Task: estimate the r²SCAN result for AcPdTaO$_6$ (P-31c).
Answer: 4d-projected electron count per Pd site in the occupied bands 7.9, band center ε_4d − E$_{VBM}$ of occupied Pd states -3.45 eV, 6d-projected electron count per Ac site in the occupied bands 0.9, band center ε_6d − E$_{VBM}$ of occupied Ac states -3.04 eV, 5f-projected electron count per Ac site in the occupied bands 0.4 and band center ε_5f − E$_{VBM}$ of occupied Ac states -2.35 eV

Q: What does r²SCAN give for La4Rh3Pd (Pmm2)?
A: The 4d-projected electron count per Pd site in the occupied bands is 9.2 and the occupied Pd 4d band centre relative to E$_F$ is -3.54 eV.

Q: What does r²SCAN give for ZrTi$_3$Mn$_2$ (P4/mmm)?
A: The 4d-projected electron count per Zr site in the occupied bands is 3.3, the occupied Zr 4d band centre relative to E$_F$ is -1.33 eV, the 3d-projected electron count per Ti site in the occupied bands is 2.9, the occupied Ti 3d band centre relative to E$_F$ is -1.64 eV, the 3d-projected electron count per Mn site in the occupied bands is 6.0 and the occupied Mn 3d band centre relative to E$_F$ is -1.61 eV.

Task: estimate the r²SCAN+U result for Cs2TlNpCl6 (Pmmn).
Answer: 5f-projected electron count per Np site in the occupied bands 4.2, band center ε_5f − E$_{VBM}$ of occupied Np states -0.28 eV, 3p-projected electron count per Cl site in the occupied bands 5.5 and band center ε_3p − E$_{VBM}$ of occupied Cl states -3.16 eV